Calculated properties

* Si dangling bond (backed by two O and one Si) with B in place of the Si near the interface of SiO2 on Si0.75Ge0.25(110) strained to Si, 1.4 Å into the amorphous SiO2 from interface 1: hybrid DFT (HSE06) (remark: one site in one model) total spin magnetization in charge state 0 0.00 Bohr magnetons, nearest-neighbor distance of the B atom, to O, charge state 0 1.356 Å, intrinsic atomic orbital charge, B atom, q = 0 0.42 e
* elementary step CHCHCC* → CCHCC* + H* on the PtSi(011) surface: non-spin-polarized r²SCAN+rVV10//rev-vdW-DF2 (remark: the same calculation in rev-vdW-DF2 missed its lab check; these minima needn't be the lowest) activation barrier of the forward step, referenced to the local minimum just before the saddle point 1.684 eV, transition-state energy relative to the local minimum just after it on the reaction path 1.230 eV
* Mo(110)-(2×1)-O (θ = 1/2, 3-fold hollow sites), intact adsorbed H2S, coverage 0.89 per nm²: r²SCAN on r²SCAN+rVV10 geometries (remark: at best metastable, as a reacted form is lower) WF after adsorption 4.52 eV
* the product complex of the gas-phase reaction RuCp2 + SiCl(OSiH3)3 → RuCpCl + Si(OSiH3)3(cyclo[CHCHCHCHCH]), singlet; second reactant: a molecular model of a chloride; surface modeled: silica: ωB97X-D3(BJ) Ru-C internuclear distance for the bond broken in going from reactants to products 5.10 Å, Mayer bond order for the ruthenium–carbon bond that undergoes cleavage in the reaction 0.00, Si-Cl internuclear distance for the bond broken in going from reactants to products 3.60 Å, Mayer bond order for the silicon–chlorine bond that undergoes cleavage in the reaction 0.06, d(Ru–Cl) for the bond formed by the reaction 2.37 Å, Mayer bond order of the Ru–Cl bond formed in the reaction 0.71